Calculated properties

With HSE06+D3(BJ), we obtain for Nb2CuSe6 (C2/m) (remark: doubtful: it includes the strain energy of another functional's geometry) a formation enthalpy of -0.64 eV atom⁻¹. With HSE06, we obtain for Pt2RuNb (P4/mmm) a formation enthalpy of -0.67 eV atom⁻¹. Calculations on BiSc2O (P4/nmm) with SevenNet-l3i5 (machine-learned potential) yield a formation enthalpy of -1.81 eV atom⁻¹. With MACE-MPA-0 (machine-learned potential), we obtain for Hg2Cd2MgO5 (C2/m) a formation enthalpy of -1.10 eV atom⁻¹. With PBEsol, we obtain for Ta4Nb4Mo (I4/mmm) a formation enthalpy of -0.05 eV atom⁻¹. With PBEsol, we obtain for AgRu5Sc6 (Immm) a formation enthalpy of -0.51 eV atom⁻¹. Calculations on Ge7Si5C2 (R3m) with r2SCAN yield a formation enthalpy of 0.36 eV atom⁻¹. With HSE06, we obtain for NbTaO5 (P4/nmm) a formation enthalpy of -2.86 eV atom⁻¹. With PBEsol, we obtain for In4Te3S (Fmm2) a formation enthalpy of -0.28 eV atom⁻¹. Calculations on Ga2Ni2Ba (I4/mmm) with PET-OMat-S (machine-learned potential) yield a formation enthalpy of -0.25 eV atom⁻¹. With PET-OMat-S (machine-learned potential), we obtain for FeTaZr2 (P4mm) a formation enthalpy of -0.04 eV atom⁻¹. Calculations on SnPb3Se3Te (P4mm) with HSE06 (remark: doubtful: it includes the strain energy of another functional's geometry) yield a formation enthalpy of -0.51 eV atom⁻¹. With PET-MAD-S 1.6 (machine-learned potential), we obtain for Ta5Au (Cmmm) a formation enthalpy of -0.05 eV atom⁻¹. Calculations on LaSrNaF6 (P3) with r²SCAN+D3(BJ)-ATM (remark: doubtful: it includes the strain energy of another functional's geometry) yield a formation enthalpy of -4.12 eV atom⁻¹. Calculations on MnRbKF5 (Pmmm) with r2SCAN yield a formation enthalpy of -3.02 eV atom⁻¹. Calculations on Cu3Ni (P4/mmm) with PBEsol yield a formation enthalpy of 0.01 eV atom⁻¹. With PBEsol+D3(BJ), we obtain for Sn2S2SeTe (Pm) (remark: doubtful: it includes the strain energy of another functional's geometry) a formation enthalpy of -0.36 eV atom⁻¹. Calculations on VTaSi (P4/nmm) with r2SCAN yield a formation enthalpy of -0.63 eV atom⁻¹. Calculations on Sn4La4Zn3Mg (C2/m) with r2SCAN yield a formation enthalpy of -0.60 eV atom⁻¹. Calculations on Ca2O2Cl3 (C2/m) with MACE-MPA-0 (machine-learned potential) (remark: doubtful: it relaxed to a cell whose proportions differ from the given one's by over 8%) yield a formation enthalpy of -2.07 eV atom⁻¹. With optB88-vdW, we obtain for YLaNa2Te4 (P2/m) (remark: doubtful: it includes the strain energy of another functional's geometry) a formation enthalpy of -1.45 eV atom⁻¹. Calculations on V4FeGe3 (I4/mcm) with r²SCAN+rVV10 yield a formation enthalpy of -0.35 eV atom⁻¹. With HSE06, we obtain for Ti3NSe (Cmcm) (remark: doubtful: it includes the strain energy of another functional's geometry) a formation enthalpy of -1.31 eV atom⁻¹. Calculations on AuAgRh2Ba4N2 (I4/mmm) with LDA yield a formation enthalpy of -0.65 eV atom⁻¹. With LDA, we obtain for NiRhMo2 (I4/mmm) (remark: doubtful: it includes the strain energy of another functional's geometry) a formation enthalpy of -0.08 eV atom⁻¹. Calculations on BaIrPtGa2 (P4/nmm) with HSE06 (remark: doubtful: it includes the strain energy of another functional's geometry) yield a formation enthalpy of -0.75 eV atom⁻¹. With MS-B86bl, we obtain for Si4GeCSn2 (Pm) a formation enthalpy of 0.37 eV atom⁻¹. Calculations on Mo5W6Nb (Immm) with PET-OMAD-S (machine-learned potential) yield a formation enthalpy of -0.02 eV atom⁻¹. With PBEsol, we obtain for HfMnO4 (P2/c) (remark: not the ground state) a formation enthalpy of -2.60 eV atom⁻¹. Calculations on Cu6PtPdMg4 (R-3m) with BEEF-vdW (remark: doubtful: it includes the strain energy of another functional's geometry) yield a formation enthalpy of -0.29 eV atom⁻¹. Calculations on GaInBa2O5 (Ima2) with r2SCAN (remark: doubtful: it includes the strain energy of another functional's geometry) yield a formation enthalpy of -2.50 eV atom⁻¹. Calculations on Sn2InAg7 (C2/m) with HSE06 yield a formation enthalpy of -0.01 eV atom⁻¹.